Simulation summary

crystal  space group  functional  remark  result
AgCu2Ga  P-6m2  PET-OMAD-S (machine-learned potential)  -  stiffness matrix element C44 49.02 GPa; Poisson's ratio (Hill) 0.334; longitudinal sound speed in the polycrystalline material 4.433 km/s; polycrystalline transverse sound velocity 2.214 km/s; elastic-constant Debye temperature T_D 308.6 K
Y3PtZn3Si2  #189  PET-OMat-S (machine-learned potential)  without LO-TO splitting  highest phonon wavenumber at q = 0 (without LO–TO splitting) 284 cm-1